First-principles data

an O vacancy near the interface of SiO2 on the polar faces of Al0.25Ga0.75N (interface 1, a-SiO2 on the metal face of Al0.25Ga0.75N(0001), 2.6 Å into the SiO2, site coordinated by 2 Si) was studied in r2SCAN meta-GGA (remark: one site in one model; shallow levels aren't counted), where its stable charge with the Fermi level at the VBM of Al0.25Ga0.75N equals 2 e and its stable charge with the Fermi level at the CBM of Al0.25Ga0.75N equals 0.00 e.
an N dangling bond (backed by two Si and one Al) with added F near the interface of Si3N4 on the polar faces of Al0.25Ga0.75N (1.1 Å into the amorphous Si3N4 from interface 1, the metal face, (0001), of Al0.25Ga0.75N against Si3N4) was studied in HISS (remark: one site in one model; shallow levels aren't counted; a lower structure may be missing; the passivant doesn't stay bonded at the defect; the defect moves or rebonds away from this site; a nearby site is lower; a lower state of another sort isn't counted), where its stable charge with the Fermi level at the VBM of Al0.25Ga0.75N equals 0.00 e and its stable charge with the Fermi level at the CBM of Al0.25Ga0.75N equals -2 e.